{"compound": "iridium substituted for aluminum at the coincidence interface of IrAl(110) and oxygen-terminated alpha-quartz SiO₂(0001)", "system": "most favourable site, a single antisite atom per 1.27 nm², 10:6 in-plane cell ratio, misoriented by 0°, SiO₂ strained 1.4%/-0.6%", "method": "r2SCAN meta-GGA", "remark": "an idealized interface, with no sites tried inside the SiO2; the partner has distorted; the host has moments that may be an artifact", "smallest Ir-O interatomic spacing involving the antisite atom [Å]": 2.23, "nearest-neighbour Ir-Ir distance of the antisite atom [Å]": 2.61, "smallest Ir-Al interatomic spacing involving the antisite atom [Å]": 2.68, "Bader charge of the antisite Ir atom [e]": 0.07, "local magnetic moment (Hirshfeld) on the Ir antisite atom [Bohr magnetons]": 0.03, "atomic volume of the Ir antisite from Voronoi tessellation [Å3]": 15.3}
{"compound": "I/Ru(101̄0) with 2.2 I atoms nm⁻² adsorbed on the originally clean surface", "system": "0.92 nm² surface cell", "method": "r2SCAN+rVV10", "remark": "from a provisional projection; r2SCAN+rVV10's magnetism here may be an artefact", "mean ICOHP per I-Ru bond, added I with 2 Ru neighbors [eV]": -2.30, "⟨ICOBI⟩(I–Ru), added I, CN_Ru = 2": 0.42}
{"compound": "dititanium nitride (Ti₂N)", "space_group": "P4₂/mnm", "system": "interstitial Ar (Arᵢ) diffusion", "method": "r2SCAN meta-GGA", "remark": "not checked against measurements; in at least one functional the barrier is too small to resolve", "E_m along [001] (no ZPE) [eV]": 0.03, "migration energy E_m along [001] including zero-point energy [eV]": 0.02}
{"compound": "near-interface Ga-O bond (regular, non-defective) in SiO₂ on polar-face GaN", "system": "0.0 Å into the GaN from interface 1, the Ga face, (0001), of GaN against SiO2, total charge 0, reaction: among the atoms of Ga-O + HF, a step that breaks Ga-O, Ga-F and O-H and forms Ga-F, Ga-O and O-H", "method": "HSE06 hybrid DFT", "remark": "one path at one site in one model; a more direct path may be much lower; not checked against measurements", "forward activation energy [eV]": 0.48, "E_a,rev [eV]": 1.13}
{"compound": "a-InGaZnO₄ cooled at a rate of 270 × 10¹² K/s", "system": "In atom (neighbours O at 2.02, 2.06, 2.12 and 2.13 Å; H at 2.06 Å; nearest metal Zn at 3.27 Å; 2.06 Å from the defect) at an O vacancy holding one H (charge 0; as H on metal; the missing O was bonded to 1 In, 1 Ga and 1 Zn; nearest metals Ga at 1.3 Å, Zn at 2.2 Å, In at 2.3 Å, In at 3.1 Å and Ga at 3.5 Å)", "method": "r2SCAN meta-GGA", "remark": "not checked against measurements; a learned potential made the glass; it may ionize in a larger cell; this method's Ga and In couplings were 30 to 70% too small in two measured radicals; the isotropic part lacks core polarization; this form is never the stable one in HSE06", "Fermi contact term for ¹¹⁵In [MHz]": 280, "principal value of A(¹¹⁵In) with the smallest magnitude [MHz]": 263, "middle eigenvalue of the In-115 hyperfine matrix (ordered by magnitude) [MHz]": 265, "strongest principal hyperfine coupling to the indium-115 nucleus [MHz]": 311}
{"compound": "amorphous mixed oxide of indium, gallium and zinc in the atomic proportions 3:1:2", "system": "In atom (bonded to 5 O; 3.86 Å from the defect) at an O vacancy holding two H (charge 0; as two H on metals; the missing O was bonded to 4 In; nearest metals In at 2.1 Å, In at 2.2 Å, In at 2.5 Å, In at 2.5 Å and Ga at 3.6 Å)", "method": "LAK on r2SCAN geometries", "remark": "such values missed their lab check, which had only other elements; a learned potential made the glass", "¹¹⁵In quadrupolar coupling constant C_Q [MHz]": -182}
{"compound": "gaseous GeMeI", "system": "name: iodo(methyl)germanium", "method": "binary-encounter-Bethe (BEB) theory on Hartree-Fock orbitals with an ωB97M-V threshold", "remark": "this method missed its lab check", "maximum of the total ionization cross section σ_ion(E) for electron collisions [Å²]": 12.3}
{"compound": "β-Si3N4(0001) with 6.0 NH2 and 6.0 NH per nm²", "system": "reaction Al-N-H* + TaCl5 → Al-N-TaCl4* + HCl (next cycle's ligand exchange; following N-H* + AlMe3 → N-AlMe2* + CH4 and then N-AlMe2* + NH3 → N-AlMe(NH2)* + CH4 and then N-AlMe(NH2)* + NH3 → N-Al(NH2)2* + CH4; the grafted Al is bonded to one N and two NH2 of the surface), 1.50 nm² cell", "method": "HSE06-D3(BJ)//r2SCAN+rVV10", "calculated energy gap of the unreacted thin slab including surface states [eV]": 4.17, "position of the slab's highest filled level on the vacuum scale prior to the reaction step [eV]": -5.02, "vacuum-referenced LUMO level of the slab prior to the reaction [eV]": -0.85, "calculated post-reaction bandgap of the thin slab with surface states included and any volatile product desorbed [eV]": 2.98, "energy of the slab's highest occupied state with respect to vacuum after reaction and desorption of any gaseous byproduct [eV]": -6.35, "slab LUMO energy relative to vacuum after the reaction step (any gaseous product removed) [eV]": -3.37}
{"compound": "gaseous Ru(Me-amd)2", "system": "name: bis(N,N'-dimethylacetamidinato)ruthenium", "method": "binary-encounter-Bethe (BEB) theory on G0W0 levels//ωB97X-D3(BJ)", "remark": "not checked against measurements", "total ionisation cross section σ_ion for 8 eV electrons [Å²]": 0.705, "total ionisation cross section σ_ion for 10 eV electrons [Å²]": 2.55, "total ionisation cross section σ_ion for 12 eV electrons [Å²]": 4.82, "total ionisation cross section σ_ion for 15 eV electrons [Å²]": 9.02, "total ionisation cross section σ_ion for 20 eV electrons [Å²]": 17.6, "total ionisation cross section σ_ion for 30 eV electrons [Å²]": 29.6}
{"compound": "beta-Ga2O3", "space_group": "C2/m", "system": "Hf on Ga's site next to Zn on Ga's site, in its lowest form at each charge", "method": "r2SCAN meta-GGA", "remark": "the supercell may bias an open shell's anisotropy; not checked against measurements", "P_min (q = +1, E_F at VBM), lowest principal value of the elastic dipole tensor P_ij (P > 0 for expansion) [eV]": 8.9, "P_2 (principal elastic dipole components ordered P_1 ≤ P_2 ≤ P_3, positive = expansive), q = +1, E_F = E_VBM [eV]": 12.6, "highest principal component of the elastic dipole tensor, P_max (charge state +1, Fermi level at the valence band maximum, positive for expansion of the host) [eV]": 13.7}
{"compound": "diamond cubic elemental silicon", "system": "complex of a substitutional In impurity and Cr at an interstitial site (In_Si–Crᵢ), charge +1, spin 2, about Cs symmetry, nucleus: Si with 4 Si at 2.32 to 2.42 Å and 1 Cr at 2.52 Å, 2.52 Å from the atom with the most spin, mean of 2 alike", "method": "HSE06 hybrid DFT", "remark": "the isotropic part lacks core polarization", "²⁹Si isotropic hyperfine coupling constant [MHz]": 7.63, "b(²⁹Si) (A∥ = a + 2b) [MHz]": 0.99}
{"compound": "cassiterite (stannic oxide)", "system": "Zn substitutional on Sn (ZnSn), charge 0, spin 1, about C2v symmetry, nucleus: Sn with 6 O at 2.03 to 2.08 Å, 3.59 Å from the atom with the most spin, mean of 4 alike", "method": "HSE06 hybrid DFT", "remark": "a lower, rearranged state exists", "N↑ − N↓ in the atom's Voronoi cell [electrons]": -0.001}
{"compound": "wurtzite gallium(III) nitride", "space_group": "P6₃mc", "system": "complex of a Zn substitutional on Ga and a vacancy on the Ga sublattice (ZnGa–VGa), spin-polarized, total moment 3 μB at charge state -1 and 2 μB at charge state -2", "method": "r2SCAN meta-GGA", "remark": "the spin is unsure; the pair isn't bound at some charges; such barriers missed their lab check, and real ones can be far lower", "Marcus barrier height for electron trapping at the defect with charge -1 [eV]": 0.40, "nonradiative hole capture barrier in the Marcus approximation, charge state -2 before capture [eV]": 0.51}
{"compound": "α-cristobalite SiO₂(101) with a single-silanol surface concentration of 4.9 × 10¹⁴ cm⁻²", "system": "reaction O-W(NtBu)2(NMe2)* + N2H4 → O-W(NtBu)2(NHNH2)* + HNMe2 (co-reactant's ligand exchange; following O-H* + W(NtBu)2(NMe2)2 → O-W(NtBu)2(NMe2)* + HNMe2; the grafted W is bonded to one O of the surface), 1.63 nm² supercell", "method": "RPBE//r2SCAN+rVV10", "remark": "r2SCAN+rVV10 missed its lab check on barriers; a higher saddle may lie on the way; a lower path may exist", "forward barrier from the adsorbed state [eV]": 1.57, "relative energy of the TS (separated reactants = 0) [eV]": 1.41, "ΔE‡_rev (adsorbed products → TS) [eV]": 0.86}
{"compound": "zirconium at the Σ13 (431)[1̄11] symmetric tilt boundary of face-centered cubic Cu", "system": "1 solute atom per 0.98 nm²", "method": "RPBE", "remark": "the same calculation in r2SCAN missed its lab check", "min E_seg vs. substitutional solute in bulk Cu (E_seg < 0: segregation favored) [eV]": -1.12}
{"compound": "interstitial C near the interface of Al2O3 on 4H-SiC(0001)", "system": "1.1 Å into the amorphous Al2O3 from interface 1, the Si face, (0001), of 4H-SiC against Al2O3, bonded to 1 Al + 2 O at charge +2, bonded to 3 Al + 1 O at charge -2, Fermi level at the VBM of 4H-SiC, against graphite", "method": "r2SCAN meta-GGA", "remark": "one site in one model; includes a wider rearrangement of the stack; the defect moves or rebonds away from this site; not converged with the cell's size; its depth differs with its charge; not checked against measurements", "E^f (q = -2) [eV]": 8.00}
{"compound": "Fe monomer at a close-packed step on Ag(100)", "method": "r2SCAN+rVV10", "remark": "the adatom is metastable, as it's lower once it enters or rearranges the surface", "energy at the lower step edge relative to the terrace [eV]": -0.388}
{"compound": "Ni(CH₂CHCH₂)₂* dissociation to Ni(CH₂CHCH₂)(CH₂CHCH)* and H* on the Al/Ni-terminated NiAl(110) surface with 22.4 preadsorbed Ni atoms per nm²", "system": "surface cell area 0.94 nm²", "method": "harmonic transition-state theory on optB88-vdW//rev-vdW-DF2", "remark": "the same calculation in rev-vdW-DF2 missed its lab check on clean surfaces' barriers; the surface itself rearranges; may be too fast, as any rise to the separated fragments isn't counted", "log10 of the probability of reaction per surface impingement from the gas at 300 °C": 0.0}
{"compound": "monoclinic HfO2", "space_group": "P21/c", "system": "F on O's site next to Lu on Hf's site, charge +1, spin 1/2, on the O site with 3 Hf at a mean 2.08 Å, about C1 symmetry, nucleus: Hf with 7 O at 2.04 to 2.24 Å, 2.15 Å from the atom with the most spin", "method": "PBEsol on HSE06 geometries", "remark": "the isotropic part lacks core polarization", "isotropic component of the ¹⁷⁷Hf hyperfine tensor [MHz]": -11.1, "¹⁷⁷Hf dipolar HFC A_dip (A∥ = A_iso + 2A_dip) [MHz]": -0.46}
{"compound": "Janus MoSSe homobilayer with atomic sequence Se-Mo-S-S-Mo-Se and stacking sequence AbA BcB from bottom to top", "system": "in-plane lattice strained +2% along both axes, site letters run upward, cations lowercase and anions uppercase", "method": "optB86b-vdW", "remark": "not checked against measurements; sensitive to the choice of valence shells", "vertical distance between the nearest atomic planes of adjacent layers [Å]": 2.965}
{"compound": "Mn at the Σ11 (332)[1-10] symmetric tilt grain boundary in bcc Mo", "system": "substituting for Mo, 1.07 solute atoms per nm²", "method": "PBEsol + Landauer transport", "remark": "the same calculation in r2SCAN missed its lab check on pure metals' clean boundaries; what a magnetic solute adds depends strongly on the functional; the functionals differ on the solute's moment; may not be converged; its magnetic state is unsure", "AR_↑ [fΩ m²]": 1.71, "spin-resolved specific resistance (spin down) [fΩ m²]": 1.73}
{"compound": "cubic scandium(III) oxide", "space_group": "Ia3̄", "system": "Mg–vacancy pair moving on the Sc sublattice, path: the lowest for long-range travel, charge -4", "method": "DFT (PBEsol)", "remark": "the pair may not be bound; a rival form or path lies close; not checked against measurements", "minimum eigenvalue of ΔP_ij = P_ij(saddle) − ⟨P_ij(ground state)⟩, averaged over orientations, P being the elastic dipole tensor (positive for expansion) [eV]": -4.1, "middle eigenvalue of ΔP = P_saddle − ⟨P_ground state⟩, with ⟨ ⟩ the average over orientations (positive for lattice expansion) [eV]": 3.8, "largest principal value of the saddle-point elastic dipole tensor relative to the orientationally averaged ground-state dipole tensor (positive for lattice expansion) [eV]": 11.1}
{"compound": "SiHI₂ adsorbed on the silicon-terminated (112) face of tetragonal MoSi₂ already covered with 14.5 fluorine atoms per square nanometer", "system": "surface cell area 1.24 nm²", "method": "rev-vdW-DF2", "remark": "the surface itself rearranges; the layer rearranges into a higher form than its reference, and a lower one may exist; an adsorbed state may be short-lived; the layer has a lower arrangement that the search missed; may include a further rebuilding of the surface", "nearest-neighbour distance from adsorbate Si to surface Si [Å]": 2.44, "longest intra-adsorbate I-Si bond length [Å]": 2.50, "length of the Si–H bond in the adsorbed state [Å]": 1.48}
{"compound": "β-PbF₂(111) surface", "system": "reaction Pb* + 2 F* + pyridine(g) → Pb vacancy + PbF2(py)(g) (py = pyridine) at a top Pb atom (originally bonded to 7 F), 1.35 nm² surface cell", "method": "ωB97M-V//r2SCAN+rVV10", "remark": "not checked against measurements; the vacancy's form may be peculiar to r2SCAN+rVV10", "ΔE_rxn per atom removed (overall reaction) [eV]": 1.96}